{"formula": "Langmuir–Hinshelwood step Ir(CH2CHCH2)(CO)3* + O* → Ir(CH2CCH2)(CO)3* + OH* on the (111) surface of Ir precovered with 7.4 O per nm²", "case": "1.61 nm² cell", "xc": "rev-vdW-DF2", "remark": "this method missed its lab check on clean surfaces' barriers; the barrier may be far too high, as the path may not begin at the reactant's lowest pose; the clean surface was searched harder than the layer; the clean surface's cell may differ in width", "energy of the transition state less that on the clean surface, both relative to the gas [eV]": 2.14}
{"formula": "the reaction Mo((CH3)3CN)2(N(CH3)2)2* → Mo((CH3)3CN)(N(CH3)2)2* + (CH3)3CN* on Si-terminated tetragonal MoSi2(112) precovered with 3.6 I per nm²", "case": "1.65 nm² cell", "xc": "RPBE//rev-vdW-DF2", "remark": "the surface itself rearranges; the clean surface was searched harder than the layer; it binds differently on the clean surface; the clean surface's value is doubtful", "energy of the transition state less that on the clean surface, both relative to the gas [eV]": 2.38}
{"formula": "reaction Ni(CH2CHCH2)(Cp)* → Ni(CH2CHCH)(Cp)* + H* on Ni-terminated δ-Ni2Si(100) (axes b < a < c) precovered with 1.9 CH2CHCH2 per nm²", "case": "1.05 nm² cell", "xc": "rev-vdW-DF2", "remark": "this method missed its lab check on clean surfaces' barriers; the layer rearranges into a higher form than its reference, and a lower one may exist; it binds differently on the clean surface", "energy of the transition state less that on the clean surface, both relative to the gas [eV]": 1.51}
{"formula": "reaction Ru(C6H6)(tmm)* → Ru(cyclo[CCHCHCHCHCH])(tmm)* + H* on Ru(0001) precovered with 3.1 tmm per nm²", "case": "1.59 nm² cell, tmm: trimethylenemethane", "xc": "rev-vdW-DF2", "remark": "this method missed its lab check on clean surfaces' barriers; the barrier may be too high, as the path starts above the reactants' lowest state; it binds differently on the clean surface", "energy of the transition state less that on the clean surface, both relative to the gas [eV]": 2.31}
{"formula": "the reaction Ta(CH3)3Cl2* → Ta(CH3)2Cl2* + CH3* on Al-terminated Al3Ta(110) precovered with 17.2 Al per nm²", "case": "1.4 nm² cell", "xc": "optB88-vdW//rev-vdW-DF2", "remark": "the same calculation in rev-vdW-DF2 missed its lab check on clean surfaces' barriers; it binds differently on the clean surface; DFT didn't follow the whole path; the clean surface's value is doubtful", "energy of the transition state less that on the clean surface, both relative to the gas [eV]": 0.36}
{"formula": "the reaction Rh(cod)(Cp)* + O* → Rh(Cp)* + cyclo[CH(O)CH2CH2CHCHCH2CH2CH]* on Rh(111) precovered with 5.1 O per nm²", "case": "1.57 nm² cell, cod: 1,5-cyclooctadiene", "xc": "optB88-vdW//rev-vdW-DF2", "remark": "the same calculation in rev-vdW-DF2 missed its lab check on clean surfaces' barriers; the barrier may be too high, as the path starts above the reactants' lowest state; the clean surface's value is doubtful; only an estimate, as no saddle converged; the clean surface's cell may differ in width", "energy of the transition state less that on the clean surface, both relative to the gas [eV]": 2.31}
{"formula": "the reaction chd* → cyclo[CH2CHCHCHCHCH]* + H* on Mo(110) precovered with 2.3 (Cp) per nm²", "case": "1.75 nm² cell, chd: 1,3-cyclohexadiene", "xc": "r²SCAN+rVV10//rev-vdW-DF2", "remark": "the same calculation in rev-vdW-DF2 missed its lab check on clean surfaces' barriers; the clean surface's cell may differ in width", "energy of the transition state less that on the clean surface, both relative to the gas [eV]": 0.49}
{"formula": "dissociation of adsorbed Ta(CH3)3Cl2 into Ta(CH2)(CH3)2Cl2* and H* on Si-terminated TaSi2(10-12) bearing 6.5 CH3 per nm²", "case": "1.53 nm² cell", "xc": "RPBE//rev-vdW-DF2", "remark": "the surface itself rearranges; the layer rearranges into a higher form than its reference, and a lower one may exist; a lower path, on which other bonds change too, may exist; it binds differently on the clean surface", "energy of the transition state less that on the clean surface, both relative to the gas [eV]": 2.87}
{"formula": "the reaction Sc(N(CH3)2)3* → Sc(N(CH3)2)2* + N(CH3)2* on Al/Sc-terminated Al3Sc(111) precovered with 3.4 CH3CH(CH2)CH3 per nm²", "case": "2.03 nm² cell", "xc": "optB88-vdW//rev-vdW-DF2", "remark": "the same calculation in rev-vdW-DF2 missed its lab check on clean surfaces' barriers; the saddle has no imaginary mode on a rigid slab; it binds differently on the clean surface", "energy of the transition state less that on the clean surface, both relative to the gas [eV]": 2.46}
{"formula": "elementary step *TiI4 → *TiI3 + *I on Si-terminated C54-TiSi2(111) in the presence of 8.8 preadsorbed CH3 per nm²", "case": "1.36 nm² cell", "xc": "rev-vdW-DF2", "remark": "this method missed its lab check on clean surfaces' barriers; the surface itself rearranges; the layer rearranges into a higher form than its reference, and a lower one may exist; may include a further rebuilding of the surface; it binds differently on the clean surface; the clean surface's value is doubtful", "energy of the transition state less that on the clean surface, both relative to the gas [eV]": 2.25}
{"formula": "formation of SiH2CH3* and H* from SiH3CH3* on the Ni/Si-terminated NiSi(111) slab with Cl preadsorbed at an areal density of 6.9 nm⁻²", "case": "1.16 nm² cell", "xc": "optB88-vdW//rev-vdW-DF2", "remark": "the same calculation in rev-vdW-DF2 missed its lab check on clean surfaces' barriers; the saddle has no imaginary mode on a rigid slab; the surface itself rearranges; it binds differently on the clean surface", "energy of the transition state less that on the clean surface, both relative to the gas [eV]": 0.32}
{"formula": "reaction C2* → 2 C* on Ru/Si-terminated CsCl-type RuSi(110) precovered with 12.3 Si per nm²", "case": "0.97 nm² cell", "xc": "optB88-vdW//rev-vdW-DF2", "remark": "the same calculation in rev-vdW-DF2 missed its lab check on clean surfaces' barriers; the saddle has no imaginary mode on a rigid slab; the clean surface's value is doubtful", "energy of the transition state less that on the clean surface, both relative to the gas [eV]": -0.40}
{"formula": "reaction Al(CH3)3* → Al(CH3)2* + CH3* on Al-terminated γ-TiAl(110) precovered with 8.8 Cl per nm²", "case": "1.37 nm² cell", "xc": "RPBE//rev-vdW-DF2", "remark": "the layer has a lower arrangement that the search missed; the surface itself rearranges; counts from the reactant's rearranged layer; the search may have missed a lower arrangement of the layer; may include a further rebuilding of the surface; the layer is metastable; it binds differently on the clean surface", "energy of the transition state less that on the clean surface, both relative to the gas [eV]": 0.91}
{"formula": "Si2Cl6(ads) → 2 SiCl3(ads) on NiSi2(111) (Si-terminated) with a preadsorbed Si coverage of 15.6 nm⁻²", "case": "1.15 nm² cell", "xc": "r²SCAN+rVV10//rev-vdW-DF2", "remark": "the same calculation in rev-vdW-DF2 missed its lab check on clean surfaces' barriers; a lower path, on which other bonds change too, may exist; only an estimate, as no saddle converged; the clean surface's value is doubtful; further bonds break past the saddle; it binds differently on the clean surface", "energy of the transition state less that on the clean surface, both relative to the gas [eV]": 1.52}
{"formula": "AlH(CH3)2* dissociation to Al(CH3)2* + H* on the Al/Ni termination of NiAl(110), Cp-precovered at 3.7 nm⁻²", "case": "1.64 nm² cell", "xc": "r²SCAN+rVV10//rev-vdW-DF2", "remark": "the same calculation in rev-vdW-DF2 missed its lab check on clean surfaces' barriers; the layer rearranges into a higher form than its reference, and a lower one may exist; the clean surface's cell may differ in width", "energy of the transition state less that on the clean surface, both relative to the gas [eV]": 0.93}
{"formula": "bond cleavage in Si2H6* yielding SiH3SiH2* and H* on the Co/Si-terminated (100) facet of CoSi decorated with Si adatoms at 13.7 nm⁻²", "case": "1.17 nm² cell", "xc": "rev-vdW-DF2", "remark": "this method missed its lab check on clean surfaces' barriers; it binds differently on the clean surface", "energy of the transition state less that on the clean surface, both relative to the gas [eV]": 2.14}
{"formula": "SiHI2* → SiI2* + H* on F-precovered, Si-terminated Mo3Si(110) (14.8 F/nm²)", "case": "1.35 nm² cell", "xc": "r²SCAN+rVV10//rev-vdW-DF2", "remark": "the same calculation in rev-vdW-DF2 missed its lab check on clean surfaces' barriers; the layer has a lower arrangement that the search missed; the surface itself rearranges; the layer rearranges into a higher form than its reference, and a lower one may exist; may include a further rebuilding of the surface", "energy of the transition state less that on the clean surface, both relative to the gas [eV]": 1.47}
{"formula": "SiHCl3* → SiCl3* + H* on F-precovered, Si-terminated NbSi2(10-12) (16.3 F/nm²)", "case": "1.53 nm² cell", "xc": "r²SCAN+rVV10//rev-vdW-DF2", "remark": "the same calculation in rev-vdW-DF2 missed its lab check on clean surfaces' barriers; the layer has a lower arrangement that the search missed; the barrier may be too high, as the path starts above the reactants' lowest state; the surface itself rearranges; the layer rearranges into a higher form than its reference, and a lower one may exist; may include a further rebuilding of the surface; the clean surface's value is doubtful", "energy of the transition state less that on the clean surface, both relative to the gas [eV]": 3.40}
{"formula": "Si2Cl6(ads) → SiCl2SiCl3(ads) + Cl(ads) on Si-terminated IrSi(011), axes b < a < c, at an Ir precoverage of 19.1 nm⁻²", "case": "1.57 nm² cell", "xc": "RPBE//rev-vdW-DF2", "remark": "the surface itself rearranges; the saddle is mainly another motion than the bond's breaking; it binds differently on the clean surface", "energy of the transition state less that on the clean surface, both relative to the gas [eV]": -0.53}
{"formula": "reaction Co(CO)* → Co* + CO* on Si-terminated CoSi2(111) precovered with 2.7 Co per nm²", "case": "1.12 nm² cell", "xc": "RPBE//rev-vdW-DF2", "remark": "only an estimate, as no saddle converged", "energy of the transition state less that on the clean surface, both relative to the gas [eV]": 0.03}
{"formula": "the reaction Ru(tmm)(CO)3* → Ru(tmm)(CO)2* + CO* on Al-terminated RuAl(100) precovered with 3.1 CH3CH(CH2)CH3 per nm²", "case": "1.61 nm² cell, tmm: trimethylenemethane", "xc": "RPBE//rev-vdW-DF2", "energy of the transition state less that on the clean surface, both relative to the gas [eV]": 1.88}
{"formula": "reaction Pt(CH3)3(Cp)* → Pt(CH3)3* + (Cp)* on Si-terminated PtSi(011) (axes b < a < c) precovered with 3.8 N(CH3)2 per nm²", "case": "1.58 nm² cell", "xc": "rev-vdW-DF2", "remark": "this method missed its lab check on clean surfaces' barriers; the clean surface's value is doubtful; DFT didn't follow the whole path; it binds differently on the clean surface", "energy of the transition state less that on the clean surface, both relative to the gas [eV]": 0.79}
{"formula": "reaction SiH2I2* → SiH2I* + I* on Si-terminated MnP-type RhSi(011) (axes b < a < c) precovered with 10.1 F per nm²", "case": "1.58 nm² cell", "xc": "RPBE//rev-vdW-DF2", "remark": "the layer has a lower arrangement that the search missed; the barrier may be too high, as the path starts above the reactants' lowest state; the surface itself rearranges; counts from the reactant's rearranged layer; the top may be too high, as its layer is in a higher form than the reactant's; may include a further rebuilding of the surface; the clean surface's value is doubtful", "energy of the transition state less that on the clean surface, both relative to the gas [eV]": 3.08}
{"formula": "TiBr* → Ti* + Br* on Al3Ti(110), Al termination, Al(CH3) precoverage 5.7 nm⁻²", "case": "1.4 nm² cell", "xc": "rev-vdW-DF2", "remark": "this method missed its lab check on clean surfaces' barriers; the layer has a lower arrangement that the search missed; the barrier may be too high, as the path starts above the reactants' lowest state; the saddle has no imaginary mode on a rigid slab; counts from the reactant's rearranged layer; the top may be too high, as its layer is in a higher form than the reactant's; the search may have missed a lower arrangement of the layer", "energy of the transition state less that on the clean surface, both relative to the gas [eV]": -0.49}